Computed values

At the rev-vdW-DF2 level, an ordered monolayer of the carboxylic acid C11H5F17O2 (R-COOH → RCOO* + H*, R = 1H,1H,2H,2H-perfluorodecyl, H* on a surface anion) on bare tetragonal SrTiO3(001), SrO-ended (3.3 molecules per nm², 1 per cell) (remark: this kind of calculation missed its lab check) shows a film thickness from the topmost atom of the uncoated substrate to the topmost atom of the monolayer, ignoring hydrogen of 13.1 Å.
At the rev-vdW-DF2 level, an ordered monolayer of the phosphonic acid C6H7O3P (R-PO(OH)2 → RPO3H* + ½ H2, R = phenyl) on pristine NiAl(110) (4.33 molecules/nm², 2 per cell) (remark: this kind of calculation missed its lab check) shows a film thickness from the topmost atom of the uncoated substrate to the topmost atom of the monolayer, ignoring hydrogen of 6.8 Å.